Simulation summary

| crystal | symmetry | experimental value | theory | result |
|---|---|---|---|---|
| potassium cobalt iodide K$_{2}$CoI$_{4}$ | #11 | - | r²SCAN+U+rVV10 | sizes of spin moments (with spin-orbit coupling, Co) 2.58 μB |
| Ag2ZnBi | P4/mmm | - | r²SCAN | mean Bader charge (Ag) -0.19 e; mean Bader charge (Zn) 0.31 e; mean Bader charge (Bi) 0.07 e |
| Ta-Ru-Ga compound Ta$_{2}$Ru$_{3}$Ga | #65 | - | r²SCAN | states at the Fermi level per eV per atom of its element (Ta 5d) 0.61; states at the Fermi level per eV per atom of its element (Ru 4d) 0.64; states at the Fermi level per eV per atom of its element (Ga 4s) 0.064; states at the Fermi level per eV per atom of its element (Ga 4p) 0.076 |
| HfTi2GaC | P4/mmm | - | r²SCAN | wavelength (dip in reflectance) 750 nm; reflectance (dip in reflectance) 41 % |
| Sc4ZrCu | P4/mmm | - | r²SCAN | mean Bader basin volume (Sc) 17.2 Å³; mean Bader basin volume (Zr) 36.4 Å³; mean Bader basin volume (Cu) 27.7 Å³ |
| Mo-Fe-Pt compound MoFe$_{5}$Pt$_{6}$ | #71 | - | r²SCAN | nearest neighbours (Fe–Pt) 2.70 Å; nearest neighbours (Mo–Pt) 2.71 Å |
| sodium yttrium neptunium telluride Na$_{4}$Y$_{3}$NpTe$_{8}$ | #166 | - | r²SCAN+rVV10 | energy of formation -1.5 eV per atom |
| cubic perovskite lanthanum aluminate | - | LaAlO3 (phase not stated): band gap = 5.8 eV | r²SCAN + SOC | r2SCAN gap with the coupling 4.01 eV |
| RbGeB3O7 | Pna21 | - | r²SCAN shifted to the HSE06 gap | refractive index at 589 nm (along a) 1.57; refractive index at 589 nm (along b) 1.58; refractive index at 589 nm (along c) 1.58 |
| Sc-Ru-Ir-Sn compound Sc$_{4}$RuIr$_{2}$Sn | #166 | - | r²SCAN | field gradient Vzz (Ru) 2.71 ×10²¹ V/m²; field gradient's asymmetry (Ru) 0.00; quadrupole coupling size (Ru) 30.2 MHz; highest NQR line (Ru) 9.06 MHz; field gradient Vzz (Sn) -0.07 ×10²¹ V/m²; field gradient's asymmetry (Sn) 0.00 |
| Ni5Si2 | C2/c | - | r²SCAN | colour CIELAB (L*) 78; colour CIELAB (a*) 0.00; colour CIELAB (b*) 11; colour CIELAB (C*) 11 |
| lanthanum palladium copper germanide La$_{2}$PdCuGe$_{2}$ | #187 | - | r²SCAN | electrons per atom (filled shells, Cu 3d) 9.7; band centre from the Fermi level (filled shells, Cu 3d) -2.91 eV; electrons per atom (filled shells, Ge 4s) 1.4; band centre from the Fermi level (filled shells, Ge 4s) -8.27 eV; electrons per atom (filled shells, Ge 4p) 3.2; band centre from the Fermi level (filled shells, Ge 4p) -1.95 eV |
| BiMnSn2Te5 | P21 | - | r²SCAN+rVV10 | mean Bader charge (Bi) 0.73 e; mean Bader charge (Mn) 0.90 e; mean Bader charge (Sn) 0.68 e; mean Bader charge (Te) -0.60 e |
| La$_{6}$TeBr$_{8}$ | #148 | - | r²SCAN+rVV10 | volume 32 Å³ per atom |
| Ca-Ag-Zn compound Ca$_{4}$AgZn$_{3}$ | #25 | - | r²SCAN | colour CIELAB (L*) 87; colour CIELAB (a*) -1; colour CIELAB (b*) 5; colour CIELAB (C*) 5 |
| yttrium gold silicide YAu$_{6}$Si$_{2}$ | #123 | - | r²SCAN | interband ε2 (0.5 eV) 102; interband ε2 (0.75 eV) 44; interband ε2 (1 eV) 29; interband ε2 (1.25 eV) 26; interband ε2 (1.5 eV) 21; interband ε2 (2 eV) 13 |
| Ni-Ag-Sn compound NiAgSn$_{6}$ | #148 | - | r²SCAN | mean Bader charge (Ni) -0.60 e; mean Bader charge (Ag) -0.34 e; mean Bader charge (Sn) 0.16 e |
| C$_{11}$H$_{7}$Br$_{2}$N$_{5}$O$_{6}$ | #2 | - | r²SCAN+rVV10 | nearest neighbours (C–C) 1.38 Å; nearest neighbours (C–Br) 1.89 Å |
| In$_{2}$AsSe | #166 | - | r²SCAN | bulk modulus 67 GPa |
| Ba-Pt-Sn compound BaPt$_{2}$Sn | #59 | - | r²SCAN | interband ε2 (0.5 eV) 36; interband ε2 (0.75 eV) 41; interband ε2 (1 eV) 37; interband ε2 (1.25 eV) 22; interband ε2 (1.5 eV) 15; interband ε2 (2 eV) 12 |
| iron nickel palladium nitride Fe$_{2}$NiPdN | #123 | - | r²SCAN | log moment slope with log volume 0.28; hydrostatic bulk modulus 205 GPa |
| Rb3LaPu2Se6 | C2/m | - | HSE06 | calculated least direct gap 2.29 eV |
| ruthenium rhodium phosphide RuRhP | #62 | - | r²SCAN | nearest neighbours (Ru–P) 2.26 Å; nearest neighbours (Rh–P) 2.31 Å |
| Ca-Y-Ag compound CaY$_{2}$Ag$_{3}$ | #123 | - | r²SCAN | elastic constant (C11) 88.2 GPa; elastic constant (C12) 41.7 GPa; elastic constant (C13) 43.6 GPa; elastic constant (C33) 86.8 GPa; elastic constant (C44) 26.5 GPa; elastic constant (C66) 32.0 GPa |
| CsAgCdTe2 | I-4m2 | - | HSE06 | calculated least direct gap 1.86 eV; calculated band gap with spin-orbit coupling 1.60 eV; calculated least direct gap with spin-orbit coupling 1.60 eV |
| Ni$_{6}$OF$_{11}$ | #38 | - | r²SCAN+U | energy above hull 37 meV/atom; density 4.80 g/cm³ |
| MgPu2O8 | C2/m | - | r²SCAN | nearest neighbours (Pu–O) 1.84 Å; nearest neighbours (Mg–O) 2.01 Å |
| La-Pt-Sn compound LaPt$_{5}$Sn$_{2}$ | #71 | - | r²SCAN | mean Bader charge (La) 1.72 e; mean Bader charge (Pt) -0.68 e; mean Bader charge (Sn) 0.85 e |
| Nb4Mo3Rh | Pmmm | - | r²SCAN | absorption of a small sphere in water (400 to 700 nm) 11 μm²/μm³; absorption of a small sphere in water (700 to 1350 nm) 2.6 μm²/μm³ |
| rubidium magnesium neptunium selenide Rb$_{3}$Mg$_{2}$NpSe$_{6}$ | #12 | - | HSE06 | calculated band gap 1.3 eV |
| lanthanum copper oxide LaCuO$_{3}$ | #57 | - | HSE06 | calculated band gap 2.4 eV |
| La-Y-Pd-Ga compound LaYPd$_{4}$Ga$_{2}$ | #26 | - | r²SCAN | plasma frequency 2.71 eV; rms Fermi velocity 3.67 ×10⁵ m/s; resistivity times mean free path 26.2 ×10⁻¹⁶ Ω m²; lowest plasma frequency 2.26 eV; highest plasma frequency 3.26 eV; resistivity times mean free path along best axis 18.6 ×10⁻¹⁶ Ω m² |